Computed values

| Formula | Symmetry | Functional | Bulk modulus B [GPa] |
|---|---|---|---|
| orthorhombic InZn$_{2}$AsN$_{4}$ | Pmn2$_{1}$, No. 31 | PBEsol | 159 |